SevenNet-l3i5 (machine-learned potential) gives CoNiB2 [Pm] an energy of mixing from NiB and CoB in the Cmcm structure of 23.68 meV/atom.